Calculated properties

Q: What does transition-state theory on HSE06-D3(BJ)//r²SCAN+rVV10 give for H2 adsorbed on amorphous HfO2 with 6.7 OH/nm², functionalized by O-H* + MoOF4 → O-MoOF3* + HF (supercell area of 1.19 nm²) (remark: not checked against measurements; one patch of a glass that a learned potential made; the precursor's own reaction is doubtful)?
A: The log10 of the first-order rate constant for molecular desorption in s⁻¹ at 150 °C is 12.8, the log10 of the first-order rate constant for molecular desorption in s⁻¹ at 250 °C is 12.9, the log10 of the first-order rate constant for molecular desorption in s⁻¹ at 350 °C is 12.9 and the log10 of the first-order rate constant for molecular desorption in s⁻¹ at 450 °C is 12.9.

Task: estimate the transition-state theory on r²SCAN+rVV10 result for the reaction F* + HfCp(NMe2)3 → NMe2* + Hf(C5H5)F(NMe2)2 (HfCp(NMe2)3 = (cyclopentadienyl)tris(dimethylamido)hafnium) on F-terminated TiN(111) (a full F monolayer on the sites of the next N layer) (cell footprint 0.93 nm², gas pressure set to 10 Pa) (remark: this method missed its lab check on sticking probabilities; a lower path may exist; a structure isn't fully relaxed; crowded by its periodic images).
Answer: log10 of the site-normalised net rate (s⁻¹) at 150 °C, parallel reactions not considered -25.7, log10 of the site-normalised net rate (s⁻¹) at 250 °C, parallel reactions not considered -21.9, log10 of the site-normalised net rate (s⁻¹) at 350 °C, parallel reactions not considered -19.3 and log10 of the site-normalised net rate (s⁻¹) at 450 °C, parallel reactions not considered -17.4

Task: estimate the transition-state theory on rev-vdW-DF2//r²SCAN+rVV10 result for the reaction HfCl4 → HfCl3* + Cl* at a full inhibitor layer of imidazole (bound by imidazole → C3H3N2* + ½ H2; 6.1 per nm²), less one molecule per cell, on bare W(110) (1.48 nm² cell, gas at 10 Pa) (remark: not checked against measurements; an unconfirmed saddle; the inhibitors move aside, over an unknown barrier; with estimated vibrations).
Answer: Arrhenius Ea of the reaction from the adsorbed state at 250 °C 0.23 eV, common logarithm of the forward reaction rate coefficient (per second, from the adsorbed state) at 250 °C 10.9, log10 kr (reverse reaction, kr in s⁻¹) at 250 °C 9.8 and log₁₀ of the forward reaction rate per surface site (s⁻¹) at 250 °C, back reaction ignored 4.1

Task: estimate the transition-state theory on rev-vdW-DF2//r²SCAN+rVV10 result for the reaction C6H6N* + H2 → aniline + H* at a full inhibitor layer of aniline (bound by aniline → C6H6N* + H*; 1.4 per nm²) on SiO2 (amorphous, dried, strained exposed Si, 1.4 free OH/nm²) (cell footprint 1.45 nm², gas pressure set to 10 Pa) (remark: r2SCAN+rVV10 missed its lab check on layers' densities and losses; one patch of a glass that a learned potential made; the slab has a lower form).
Answer: EA (Arrhenius) for volatile product desorption at 250 °C 0.37 eV and base-10 logarithm of the product desorption rate constant in s⁻¹ at 250 °C 12.4

Q: What does r²SCAN+rVV10 give for the reaction HfCp(NMe2)3 → C11H22HfN3* + H* (by C-H scission; HfCp(NMe2)3 = (cyclopentadienyl)tris(dimethylamido)hafnium) at a full inhibitor layer of octylphosphonic acid (bound by OctPO3H2 → PC8H18O3* + ½ H2; 5.7 per nm²), less one molecule per cell, on Ru(0001) (clean surface) (supercell area of 1.57 nm²) (remark: not checked against measurements; from a constrained structure, not a true saddle; the inhibitors move aside, over an unknown barrier; the reference layer relaxed to a lower form)?
A: The energy of the transition state with respect to the separated reactants is 6.05 eV, the barrier height measured from the adsorbed state is 6.80 eV and the increase in TS energy caused by the inhibitor, relative to the uninhibited surface, each at its best site is 9.11 eV.

Task: estimate the transition-state theory on rev-vdW-DF2//r²SCAN+rVV10 result for the reaction [C2H3O2]* + HfCpCl3 → Cl* + [C2H3O2]Hf(C5H5)Cl2* (HfCpCl3 = trichloro(cyclopentadienyl)hafnium) at a full inhibitor layer of acetic acid (bound by AcOH → C2H3O2* + ½ H2; 6.7 per nm²) on bare Cu(111) (1.48 nm² cell, gas at 10 Pa) (remark: not checked against measurements; the product can fall back, so it assumes a further step that takes 1 s; with estimated vibrations).
Answer: log10 of the site-normalised net rate (s⁻¹) at 150 °C, parallel reactions not considered -10.8, log10 of the site-normalised net rate (s⁻¹) at 250 °C, parallel reactions not considered -9.1 and log10 of the site-normalised net rate (s⁻¹) at 350 °C, parallel reactions not considered -9.1